Calculated properties

r²SCAN+D3(BJ) run on HfTeSe4 (P2/m), sheet, 2 layers (remark: doubtful) finished: directionally averaged hole effective mass (harmonic mean) = 0.403 m_0